Computed values

* amorphous In-Zn oxide (In:Zn = 2:1), Zn atom (bonded to 5 O at 1.98 to 2.40 Å), defect-free, quenched sample 4: r2SCAN (remark: such values missed their lab check; a learned potential made the glass) zinc-67 quadrupolar coupling C_Q -16.7 MHz, η_Q 0.73
* surface reaction SiH2Cl2* → SiHCl2* + H* over IrSi(011), Si-terminated, axes b < a < c, with a preadsorbed Ir density of 19.1 per nm², 1.57 nm² cell: rev-vdW-DF2 (remark: this method missed its lab check on clean surfaces' barriers; the saddle is mainly another motion than the bond's breaking; the clean surface's value is doubtful) E_TS(covered) − E_TS(clean), both relative to the gas phase -0.24 eV
* NH2 adsorbed on Al/Ru-terminated RuAl(110): rev-vdW-DF2 (remark: this method missed its lab check) E_form using NH3 gas and H2 gas as references -0.64 eV
* Ga-doped layered hexagonal ZnO with charge-compensating cation vacancies (Ga on 12.5%, vacancies on 6.25% of cation sites), layers held flat, stress-free, one quasi-random Zn39Ga6O48 cell: r2SCAN cell length a 3.404 angstrom, lattice parameter c 4.455 angstrom
* anatase TiO2 [I41/amd], Co on Ti's site, charge +1, spin 1, about Cs symmetry: DD-PBE0 on HSE06 geometries (remark: a lower, rearranged state exists) integrated spin density summed over all Co sites 0.93 electrons, integrated spin density summed over all O sites 1.09 electrons, integrated spin density summed over all Ti sites -0.02 electrons
* NiF2(110), reaction Ni* + PMe3(g) → Ni(PMe3)* at a top Ni atom (originally bonded to 5 F), 1.20 nm² cell: r2SCAN+rVV10 (remark: not checked against measurements) reaction energy of ligand uptake -2.27 eV
* GaN, Sr on the Ga site (Sr(Ga)), charge +1, spin 1, about Cs symmetry, nucleus: Sr with 5 N at 2.30 to 3.00 Å, part of the defect, 2.34 Å from the atom with the most spin: HSE06 (remark: the sign means little, as η is near 1) ⁸⁷Sr quadrupolar coupling constant C_Q 59.0 MHz, quadrupolar asymmetry parameter η_Q 1
* amorphous indium gallium zinc oxide with an atomic ratio of In:Ga:Zn = 3:2:1, O atom (neighbours Ga at 1.82 Å (which has 4 O), In at 2.13 Å (6 O), In at 2.19 Å (6 O); 3.36 Å from the defect) at an O vacancy (charge +2; the missing O was bonded to 1 In and 2 Ga; nearest metals In at 2.3 Å, Ga at 2.3 Å, Ga at 2.4 Å, In at 2.9 Å and In at 3.4 Å): LAK with a full core hole on r2SCAN geometries (remark: such values missed their lab check; a learned potential made the glass; includes a lasting rearrangement of the glass) O K-edge XANES onset shift (same atom, with defect minus without) -0.55 eV, ΔE_centroid (O K-edge XAS, relative to the same atom without the defect) 0.08 eV
* α-cristobalite SiO2(101) with a single-silanol density of 4.9 nm⁻², band of the bend of OH bonded to Si (mixed with the Si-O stretch of OH bonded to Si; motion of the slab's own bonds; the lower in wavenumber of 2 such; 2 modes per cell) at the reacting site after the step La-O-H* + HfCl4 → La-O-HfCl3* + HCl (earlier: LaCp3 binds at O-H and loses Cp as CpH, then H2O replaces the grafted group's Cp with OH, releasing CpH (twice)), 1.6 nm² cell: rev-vdW-DF2 (remark: such values missed their lab check in r2SCAN+rVV10; the product may have lower forms; less sure, as it couples to atoms that were held) intensity-weighted mean harmonic frequency 831 cm^-1
* HfZrO4 [Cmmm, orthorhombic], Cu on the Zr site (Cu(Zr)): HSE06 (remark: this method missed its lab check on levels) emission FWHM at room temperature for electron capture in charge state -1 0.69 eV
* the reaction ZrF4* + Al* → ZrF3* + AlF* on Al-terminated D023-ZrAl3(110): harmonic transition-state theory on RPBE//rev-vdW-DF2 (remark: the saddle is only one stage's, and another may be higher; DFT didn't follow the whole path) log₁₀(k_1/s⁻¹), forward step, per site with θ = 1 for each adsorbed reactant, T = 200 °C -0.4, log₁₀(k_1/s⁻¹), forward step, per site with θ = 1 for each adsorbed reactant, T = 300 °C 1.9, log₁₀(k_1/s⁻¹), forward step, per site with θ = 1 for each adsorbed reactant, T = 400 °C 3.6, log10 of the reverse rate constant in s⁻¹ at 300 °C, per site at unit coverages 6.6
* hexagonal Ta$_5$N$_6$ [P6$_3$/mcm, #193], substitutional Ag impurity at the N site: PBEsol on r2SCAN geometries (remark: not checked against measurements) dissolution energy of Ag with bulk Ag and N2 as reference states 5.08 eV
* monoclinic HfO2, Sr on the Hf site neighboring C on the O site (Sr(Hf)–C(O)), in its lowest form at each charge: r2SCAN (remark: not checked against measurements) defect relaxation volume in charge state -1 at E_F = E_VBM 17.8 Å³, V_rel (q = -1, E_F = CBM) 16.9 Å³
* the reaction TiO(CH3CH(CH3)O)3* → TiO(CH3CH(CH3)O)2* + CH3CH(CH3)O* on N/Ti-terminated TiN(100): optB88-vdW//rev-vdW-DF2 (remark: the same calculation in rev-vdW-DF2 missed its lab check) transition-state energy relative to the adsorbed reactant 1.42 eV
* Al(CH2CHCH2)(CH3)2 adsorbed on Al-terminated Ni2Al3(10-11): r2SCAN+rVV10//rev-vdW-DF2 (remark: the same calculation in rev-vdW-DF2 missed its lab check on binding energies) harmonic Gibbs free energy of adsorption at 10 Pa and 200 °C -0.96 eV, harmonic Gibbs free energy of adsorption at 10 Pa and 300 °C -0.66 eV, harmonic Gibbs free energy of adsorption at 10 Pa and 400 °C -0.36 eV
* an antiparallel bilayer of GaSe-type InS on ZrSe2 sliding from AbC AccA to AbC BaaB stacking, sites lettered from the bottom, anions in capitals, strained to a common lattice: optB86b-vdW (remark: not checked against measurements; sensitive to the choice of valence shells) interlayer binding energy (in AbC AccA stacking) 20.41 meV/Å², sliding barrier per unit cell out of AbC AccA stacking 22.09 meV per unit cell, sliding energy barrier per unit area out of AbC AccA stacking 1.753 meV Å⁻², ΔE_s per unit cell, starting from AbC BaaB stacking 9.00 meV per unit cell, peak sliding shear stress from AbC AccA stacking 350 MPa
* amorphous indium gallium zinc oxide with an atomic ratio of In:Ga:Zn = 1:1:2, O atom (bonded to 2 In and 1 Ga; to 2 In, 1 Ga and 1 Zn without the defect; 3.42 Å from the defect) at interstitial H (charge -1; as a hydroxyl; nearest metals Ga at 2.3 Å, Zn at 2.5 Å, Ga at 2.5 Å, Ga at 2.8 Å and Zn at 3.0 Å): r2SCAN (remark: not checked against measurements; a learned potential made the glass; metals trap two of the electrons, and in HSE06 such forms are almost never as stable as charge +1; includes a lasting rearrangement of the glass; without the cell's charged background, about 0.2 eV higher per unit of positive charge; with the core hole its sign may differ) ΔE_B(O 1s, initial state) with respect to the pristine-film O average -0.06 eV, initial-state O 1s core-level binding energy shift relative to the same atom in the defect-free structure -0.94 eV
* 2H-MoS2 [P63/mmc], O on S's site next to Ti on Mo's site, 2H polytype, at the measured lattice, charge -2, Cs symmetry: HSE06 O–Ti bond length at the defect 2.008 angstrom
* gaseous SMe, name: methanethiyl radical: CCSD(T)//ωB97X-D3(BJ) (remark: not checked against measurements) adiabatic ionization energy (rearranged cation) 7.87 eV
* amorphous In-Ga-O with In:Ga = 1:5, O atom (bonded to 3 Ga; 2.70 Å from the defect) at an O vacancy holding one H (charge +1; as H on metal; the missing O was bonded to 3 Ga; nearest metals Ga at 1.8 Å, Ga at 1.9 Å, Ga at 2.2 Å, Ga at 3.6 Å and Ga at 3.8 Å): r2SCAN (remark: not checked against measurements; a learned potential made the glass; without the cell's charged background, about 0.2 eV higher per unit of positive charge; with the core hole its sign may differ) ΔE_B(O 1s, initial state) with respect to the pristine-film O average 0.49 eV, initial-state O 1s core-level binding energy shift relative to the same atom in the defect-free structure 0.52 eV
* polar orthorhombic (space group No. 29) ZrO2 with Sr on 3.12% of cation sites, compensating V_O on 1.56% and uncompensated V_O on 3.12% of O sites, stress-free, one quasi-random Zr31SrO61 cell: PBEsol (remark: not checked against measurements) Hill-averaged bulk modulus 193 GPa, modulus of rigidity (Hill average) 91 GPa
* amorphous indium gallium zinc oxide with an atomic ratio of In:Ga:Zn = 3:1:1, O atom (bonded to 2 In and 1 Zn; 2.99 Å from the defect) at an O vacancy with one H 4.0 Å away (charge -1; as H on metal; the missing O was bonded to 2 In and 2 Zn; the metals nearest to the vacant site are Ga at 1.6 Å, In at 1.6 Å, Zn at 2.1 Å, Ga at 3.2 Å and Zn at 3.4 Å): r2SCAN (remark: such values missed their lab check; a learned potential made the glass; it may ionize in a larger cell; metals trap two of the electrons, and in HSE06 such forms are almost never as stable as charge +1; the sign means little, as η is near 1) NQCC C_Q for ¹⁷O -3.23 MHz, η_Q 0.97
* Fe adatom on Ni(100): RPBE place-exchange energy with a surface atom -0.106 eV
* Si(100)-(2×1) with every dimer capped by one OH and one H, the OH groups aligned on one side of the row, N atom (in C16H41HfN4; bonded to 2 C and Hf; one of 3 alike) of reacted Hf(NEt2)4 (turned into C16H41HfN4 (with H from the slab, on O)), coverage 0.42 per nm²: r2SCAN on r2SCAN+rVV10 geometries (remark: the surface is metastable, as it has a lower form; other products may be lower) atoms-in-molecules (AIM) charge on N in the ground state -1.28 e, Bader atomic charge q(N) in the core-hole final state, hole charge counted -1.20 e, increase in the adsorbate's Bader electron population with the core hole (an overestimate of the charge transfer) 0.12, peak-to-peak variation of the initial-state nitrogen 1s shift among like atoms 0.25 eV